{"compound": "pristine anatase TiO2(101)", "system": "reaction Ti* + NbF5(g) → [1 Nb in Ti's place, with 1 F adsorbed]* + TiF4(g) at a top Ti atom (originally bonded to 5 O), 1.55 nm² cell", "method": "rev-vdW-DF2//r2SCAN+rVV10", "remark": "not checked against measurements", "calculated reaction energy of the conversion reaction [eV]": -0.74}
{"compound": "Rh_3 cluster on the clean TiN(100) surface", "system": "unreacted with the surface", "method": "GGA-PBEsol", "remark": "the same calculation in r2SCAN+rVV10 missed its lab check", "energy of the heaped or upright form less the flat-lying form [eV]": 0.85}
{"compound": "C solute occupying an interstice in the Σ3 (111)/[1-10] symmetric tilt GB of bcc W", "system": "one C atom per 0.17 nm² of boundary, pulled along its normal at 0 K with the lateral lattice held, 30-site bicrystal 4.5 Å across at its narrowest with boundaries 14 Å apart", "method": "RPBE", "remark": "not checked against measurements; the boundary with C gave way in part first, so it may depend much on the loading steps; too small to tell from the scatter between runs", "segregation-induced change in ideal GB tensile strength relative to the clean GB [%]": 2.8}
{"compound": "amorphous In-Zn mixed oxide with a molar In-to-Zn ratio of 1:1", "system": "12 O atoms (those within 4 Å of the defect) at an O vacancy (charge 0; the missing O was bonded to 2 In and 1 Zn; nearest metals In at 1.7 Å, Zn at 1.7 Å, In at 1.8 Å, Zn at 3.4 Å and Zn at 3.5 Å)", "method": "r²SCAN", "remark": "not checked against measurements; a learned potential made the glass", "average O 1s XPS binding-energy shift (initial-state approximation, referenced to the same atoms without the defect) [eV]": 0.07}
{"compound": "gaseous Al(N(CH3)2)Cl2", "system": "10 Pa in 100 Pa of N2", "method": "unimolecular rate theory on PBE0-D3(BJ)", "remark": "the same calculation in ωB97M-V missed its lab check on main-group rates", "log10 of the total rate of unimolecular breakdown in one step, in s⁻¹, at 100 °C": -9.1, "log10 of the total rate of unimolecular breakdown in one step, in s⁻¹, at 200 °C": -4.3, "log10 of the total rate of unimolecular breakdown in one step, in s⁻¹, at 300 °C": -1.2, "log10 of the total rate of unimolecular breakdown in one step, in s⁻¹, at 400 °C": 1.0, "temperature needed for one-step unimolecular decomposition at a total rate of 0.01 s⁻¹ [°C]": 270}
{"compound": "O vacancy with added NH near the interface of Si4O5N2 on Si(001)", "system": "0.3 Å into the amorphous Si4O5N2 from interface 1", "method": "HISS", "remark": "one site in one model; one charge is only metastable; the passivant doesn't stay bonded at the defect; the same calculation in HSE06 missed its lab check", "trap energy E_T − E_V for the 0/-1 transition, referenced to the Si valence band [eV]": 4.21}
{"compound": "gaseous ZnEtF", "system": "name: ethylfluorozinc", "method": "r2SCAN-D4//ωB97X-D3(BJ)", "remark": "this method's mean absolute error is over its lab check's limit", "vertical IE [eV]": 10.29}
{"compound": "alpha-quartz SiO2", "space_group": "P3221", "system": "B on Si's site next to interstitial H, in its lowest form at each charge", "method": "HSEsol", "remark": "not checked against measurements", "minimum principal component of the elastic dipole tensor for q = 0 (positive = expansive) [eV]": -3.3, "intermediate eigenvalue of the elastic dipole tensor in charge state 0 (positive for lattice expansion) [eV]": -2.8, "largest eigenvalue of the defect force-dipole tensor at charge 0 (positive when the defect expands the lattice) [eV]": 2.7}
{"compound": "asymmetric 61.9° grain boundary (1 -5 5)/(-7 -1 1) (Σ17) in fluorite AuAl2", "method": "PBEsol + SOC + Landauer transport", "remark": "the same calculation in r2SCAN missed its lab check on pure metals' clean boundaries", "ASR (area-specific resistance) [fΩ m²]": 1.64, "average reflection probability R for electrons incident from the (1 -5 5) grain [%]": 52.3, "average reflection probability R for electrons incident from the (-7 -1 1) grain [%]": 51.7, "areal Landauer conductance [×10¹⁵ S/m²]": 0.3166}
{"compound": "amorphous Al2O3 with 7.2 OH/nm²", "system": "reaction [C2H3O2]* + Mo(MeCp)(CO)2(NO) → [C2H3O2]Mo(MeCp)(CO)(NO)* + CO (Mo(MeCp)(CO)2(NO) = dicarbonyl(methylcyclopentadienyl)(nitrosyl)molybdenum) at a full inhibitor layer of acetic acid (bound by AcOH + OH* → C2H3O2* + H2O; 5.4 per nm²), less one molecule per cell,, 1.11 nm² cell, gas at 10 Pa", "method": "transition-state theory on rev-vdW-DF2//r2SCAN+rVV10", "remark": "not checked against measurements; one patch of a glass that a learned potential made; the reference layer relaxed to a lower form; the slab has a lower form; with estimated vibrations", "−k_B d ln k_des/d(1/T) of the gaseous product at 250 °C [eV]": 0.09, "log10(k_des/s⁻¹) of the gaseous product at 250 °C": 13.0}
{"compound": "OH-terminated disordered RuO2 layer on Ru(0001) at 3.8 OH/nm², modelling native ruthenium oxide", "system": "reaction MoOCl4 → MoOCl3* + Cl*, 1.57 nm² cell", "method": "RPBE//r2SCAN+rVV10", "remark": "r2SCAN+rVV10 missed its lab check on barriers; a lower path may exist; a structure isn't fully relaxed; its electronic state is in doubt; one patch of a glass that a learned potential made", "energy of the transition state with respect to the separated reactants [eV]": 0.60}
{"compound": "Si(111), with one H on each top Si atom", "system": "etch step (*Si)GeH2Cl + HCl(g) → *SiH + GeH2Cl2(g) (HCl breaking the last Ge-Si back bond), 1.15 nm² cell", "method": "transition-state theory on RPBE//r2SCAN+rVV10", "remark": "r2SCAN+rVV10 missed its lab check on barriers", "log10 of the forward rate per vacant site (s⁻¹) from the gas at a reactant partial pressure of 1 Torr and 25 °C": -30.7, "log10 of the forward rate per vacant site (s⁻¹) from the gas at a reactant partial pressure of 1 Torr and 250 °C": -16.4, "log10 of the forward rate per vacant site (s⁻¹) from the gas at a reactant partial pressure of 1 Torr and 600 °C": -8.7}
{"compound": "the reaction CH3CH2C(C)O* + O* → CH3CHC(C)O* + OH* on Mo(321)", "method": "r2SCAN+rVV10//rev-vdW-DF2", "remark": "the same calculation in rev-vdW-DF2 missed its lab check", "reaction barrier referenced to the separately adsorbed reactants [eV]": 1.36}
{"compound": "F on O's site in amorphous In2O3", "system": "at an O site originally bonded to In at 2.05 Å, In at 2.11 Å, In at 2.20 Å, In at 2.23 Å, Fermi level at the conduction band minimum, against ½F2 and ½O2", "method": "HISS", "remark": "a learned potential made the glass; not checked against measurements; one site in one model; the ion has left its site, so it's more like an interstitial near a neutral vacancy", "formation energy at charge -1 [eV]": 0.63}
{"compound": "B4C", "space_group": "Cm", "system": "Mo interstitial", "method": "G₀W₀@r2SCAN + r2SCAN relaxation energies", "remark": "a lower state may be missing; less sure for a partly filled d or f shell; the host's gap may be too narrow; not converged with the cell's size; not checked against measurements", "(0/-1) CTL above the VBM [eV]": 2.76, "(-1/-2) CTL above the VBM [eV]": 3.21}
{"compound": "the gas-phase dissociative ionization e⁻ + MoOS2 → MoOS + S⁺ + 2 e⁻", "method": "PBE0-D3(BJ)//ωB97X-D3(BJ)", "remark": "not checked against measurements", "thermodynamic energy threshold E_thr at 0 K [eV]": 14.51}
{"compound": "Ru(0001) with 1 ML of H in fcc sites", "system": "C atom (in C6H19N2Si, which has no bond to the surface; bonded to 3 H and N; C-N 1.46 Å) of reacted SiMe2(NMe2)2 (turned into C6H19N2Si (with H from the slab, with no bond to the surface)), coverage 0.99 per nm²", "method": "r2SCAN ΔSCF on r2SCAN+rVV10 geometries", "remark": "not checked against measurements; other products may be lower", "initial-state part of the C 1s shift (relative to C bonded to 3 H and N in gaseous SiMe2(NMe2)2, after adding the adsorbate-free surface's work function) [eV]": 2.06}
{"compound": "porous organosilicate glass (SiCOH) with two methyl groups to three Si (modelled as Si27C18O45H54)", "system": "one Kr atom, at one cell's bottleneck, centred 2.69 Å from the nearest atom of the undisturbed glass, closest contact Kr to H 2.78 Å", "method": "r2SCAN+rVV10", "remark": "not checked against measurements; the glass is a bond-switching model", "permeation activation energy E_P (maximum along the most favorable pathway through the glass, measured from the free gas) [eV]": -0.14, "E_a for diffusion (highest transition state on the easiest route through the glass vs. the most stable site) [eV]": 0.11, "ZPE correction to the permeation barrier [eV]": 0.01}
{"compound": "F atom loss from gaseous C2F5CN to form CF3CFCN", "system": "parent molecule: pentafluoropropionitrile", "method": "PBE0-D3(BJ)//ωB97X-D3(BJ)", "remark": "not checked against measurements", "bond dissociation energy at 0 K [eV]": 4.30}
{"compound": "[Sc(NH3)(OH)(H2O)4]2+ (solvent: water)", "system": "octahedral, singlet", "method": "B3LYP-D4/C-PCM with 12 explicit outer waters", "mean coordination bond length ⟨Sc–NH3⟩ [Å]": 2.288, "mean Sc–OH bond distance [Å]": 1.982, "average scandium–water bond length [Å]": 2.165, "number of H-bonds donated to outer-shell waters": 8, "hydrogen-bond number N_HB (donor: outer waters, acceptor: solute)": 2}
{"compound": "clean Cu(111)", "system": "reaction SiH3(NiPr2) → C6H16NSi* + H* (by C-H scission; SiH3(NiPr2) = (diisopropylamino)silane) at a full inhibitor layer of butanethiol (bound by BuSH → C4H9S* + ½ H2; 6.1 per nm²), less one molecule per cell,, 1.48 nm² cell", "method": "r2SCAN+rVV10", "remark": "not checked against measurements", "energy of the transition state with respect to the separated reactants [eV]": 2.26, "activation barrier relative to the adsorbed state [eV]": 2.80, "change in transition-state energy on inhibition, inhibited minus uninhibited, most favourable site on each surface [eV]": 2.41}
{"compound": "Mg-Ta co-doped wurtzite AlN with 16.7% Mg and 8.33% Ta on the cation sites", "system": "(0001) film at -1% biaxial strain, one quasi-random Al36Mg8Ta4N48 cell", "method": "r2SCAN+rVV10", "volume per cation site [Å³]": 21.72, "axial ratio c/a": 1.608, "average internal structural parameter u": 0.3812, "average in-plane stress (positive = tensile, negative = compressive) [GPa]": -4.0}
{"compound": "Ni6Si2B", "space_group": "P-62m", "observed": "a = 6.105, c = 2.875 Å (Fe2P type (C22))", "method": "r²SCAN", "a-axis length [Å]": 6.071, "c lattice constant [Å]": 2.818}
{"compound": "low-density a-InGaZnO4 (ρ = 4.75 g/cm³)", "system": "Zn atom (bonded to 4 O; to 3 O without the defect; 2.86 Å from the defect) at interstitial H (charge +1; as a hydroxyl; nearest metals In at 2.7 Å, In at 2.8 Å, Zn at 2.9 Å, In at 3.2 Å and In at 3.6 Å)", "method": "HSE06 on r2SCAN geometries", "remark": "such values missed their lab check; a learned potential made the glass; includes a lasting rearrangement of the glass", "⁶⁷Zn NQCC (C_Q) [MHz]": 40.3}
{"compound": "zinc-blende GaAs", "space_group": "F-43m", "system": "vanadium (V, which isn't a vacancy) on Ga's site", "method": "HSE06", "remark": "a charge may not be stable; this method missed its lab check", "highest stable charge state [e]": 0.00, "lowest thermodynamically stable charge state [e]": -1}
{"compound": "aqueous oxidation of the Si-Si bond of SiF-Si at a corner of a ten-atom cage cut from silicon and capped with H, as on a (111) face (a cluster model of silicon) by peracetic acid", "system": "3 further explicit waters, etchant at 1 mol/L, multistep oxidation", "method": "ωB97M-V/SMD//B3LYP-D4", "remark": "this method missed its lab check; in ωB97M-V/SMD it lies below a neighboring minimum, so is no barrier from that side", "Gibbs energy of activation for TS1 measured from the separated reactants (Si-O formation and H transfer, 25 °C) [kJ mol⁻¹]": 68.1}
{"compound": "gas-phase reaction Hf(N(CH3)2)3Cp + cyclo[NHSiH2NHSiH2] → Hf(cyclo[NSiH2NHSiH2])(N(CH3)2)3 + CpH", "system": "second reactant: a molecular model of a silazane ring of two Si; surface modeled: silicon nitride", "method": "PBE0-D3(BJ)//ωB97X-D3(BJ)", "remark": "not checked against measurements; a structure keeps a stray imaginary mode", "ΔH of reaction at 298 K [kJ mol⁻¹]": 44.7}
{"compound": "reaction Si(SiH3)2(OH)-SiH3 + H2O (Si-Si cleavage, aqueous, Si cluster model)", "system": "no further explicit waters, etchant at 1 mol/L, direct path with no adduct", "method": "ωB97M-V/C-PCM//B3LYP-D4", "remark": "this method missed its lab check; a structure keeps a stray imaginary mode", "G(reactant complex) − G(separated reactants) at 25 °C [kJ mol⁻¹]": 7.2}
{"compound": "ZrSiO4", "space_group": "I41/amd", "system": "vacancy of O, charge +2, atom: Zr with 7 O at 2.01 to 2.29 Å, 2.3 Å from the defect", "method": "r2SCAN ΔSCF", "remark": "such values missed their lab check, which had only other elements", "E_B(Zr 3d) − E_B(Zr 3d, perfect crystal) [eV]": 0.74, "initial-state component of the zirconium 3d XPS chemical shift, referenced to the defect-free host [eV]": 0.76, "final-state term of the Zr 3d CLS (referenced to the defect-free bulk) [eV]": -0.02}
{"compound": "CH3O-covered Al/Ir-terminated IrAl(110)", "system": "1.02 nm² cell", "method": "RPBE//rev-vdW-DF2", "remark": "not checked against measurements; the surface itself rearranges; at best metastable in rev-vdW-DF2; may be far too high, as forms that rebuild the surface were set aside", "integral formation energy per adsorbate at 12.7 nm⁻² coverage, vs. CH4(g), H2O(g) and H2(g) [eV]": 2.08}
{"compound": "reaction Hf(HN(CH3)2)(N(CH3)2)2(NH)* → Hf(N(CH3)2)2(NH)* + HN(CH3)2* on Hf/N-terminated HfN(100)", "method": "harmonic transition-state theory on rev-vdW-DF2", "remark": "this method missed its lab check on barriers; the program warned about an electronic state", "200 °C forward rate constant, log10(k/s⁻¹)": 1.5, "300 °C forward rate constant, log10(k/s⁻¹)": 3.5, "400 °C forward rate constant, log10(k/s⁻¹)": 4.9, "log10 of the reverse reaction rate per site in s⁻¹ at unit coverages and 300 °C": 3.7}
{"compound": "NiSi2", "system": "close-packed B-type step (triangular microfacet) on the (111) surface, fluorite structure, unreconstructed, terrace ending in a whole Si-Ni-Si layer, one layer high, from the vicinal (221) surface with terraces 11.0 Å wide, second lowest-energy edge termination in PBEsol at midway chemical potentials, whose least coordinated atom is Ni with 4 neighbours, with 1 fewer Si atom per period than the crystal and its terraces would have", "method": "GGA-PBEsol", "decrease in step formation energy per step period upon structural relaxation [meV]": 306, "number of extra broken bonds per step period relative to the terraces (2.80 Å cutoff)": 3.33, "repeat distance along the step [Å]": 3.81, "step height h [Å]": 3.11}